DFT results

At the r2SCAN level, S on the Si site at the (114)[1-10] symmetric tilt grain boundary in C11b MoSi2 (one Si atom replaced by solute per 0.81 nm² of GB, 0.2 Å from the boundary plane) (remark: not checked against measurements) shows a solute binding energy relative to a substitutional site in bulk MoSi2, negative if bound of -1.00 eV.